DFT results

Crystal  System  Method  Zero-point energy [eV]
gaseous MoCp(OMe)2⁻  triplet, anion of: (cyclopentadienyl)dimethoxomolybdenum  ωB97X-D3(BJ)  4.472